{"formula": "tetragonal AlInP₂ (112) [zincblende (110)]/cubic RbCaF₃ (110)", "xc": "r²SCAN+rVV10 with HSE06 band edges", "valence-band edge of AlInP₂ above that of RbCaF₃ [eV]": 4.90, "conduction-band edge of AlInP₂ above that of RbCaF₃ [eV]": -1.63}
{"formula": "tetragonal CuInSe₂ (101)/β-SiB₃ (010)", "xc": "r²SCAN+rVV10 with HSE06 band edges", "valence-band edge of CuInSe₂ above that of SiB₃ [eV]": 0.304, "conduction-band edge of CuInSe₂ above that of SiB₃ [eV]": -1.14}
{"formula": "cubic Cs₂PtCl₆ (110)/tetragonal CuGaS₂ (110)", "xc": "r²SCAN+rVV10 with HSE06 band edges", "valence-band edge of Cs₂PtCl₆ above that of CuGaS₂ [eV]": -2.09, "conduction-band edge of Cs₂PtCl₆ above that of CuGaS₂ [eV]": -1.12}
{"formula": "tetragonal K₂HgO₂ (110)/hexagonal GaS (0001)", "xc": "r²SCAN+rVV10 with HSE06 band edges", "valence-band edge of K₂HgO₂ above that of GaS [eV]": 0.833, "conduction-band edge of K₂HgO₂ above that of GaS [eV]": 1.84}
{"formula": "tetragonal SrAu₂O₄ (110)/SiO₂ (101) [I4̄2d]", "xc": "r²SCAN+rVV10 with HSE06 band edges", "valence-band edge of SrAu₂O₄ above that of SiO₂ [eV]": 1.95, "conduction-band edge of SrAu₂O₄ above that of SiO₂ [eV]": -2.75}
{"formula": "rhombohedral RbPrSe₂ (0001)/hexagonal MoSe₂ (0001)", "xc": "r²SCAN+rVV10 with HSE06 band edges", "remark": "4f levels left out", "valence-band edge of RbPrSe₂ above that of MoSe₂ [eV]": 1.05, "conduction-band edge of RbPrSe₂ above that of MoSe₂ [eV]": 2.17}
{"formula": "fergusonite GdNbO₄ (010)/trigonal Ge₂Sb₂Te₅ (0001)", "xc": "r²SCAN+rVV10 with HSE06 band edges", "remark": "4f levels left out", "valence-band edge of GdNbO₄ above that of Ge₂Sb₂Te₅ [eV]": -3.46, "conduction-band edge of GdNbO₄ above that of Ge₂Sb₂Te₅ [eV]": 1.39}
{"formula": "zircon-type CaCrO₄ (101)/cubic GaSb (110)", "xc": "r²SCAN+rVV10 with HSE06 band edges", "valence-band edge of CaCrO₄ above that of GaSb [eV]": -3.00, "conduction-band edge of CaCrO₄ above that of GaSb [eV]": -0.0506}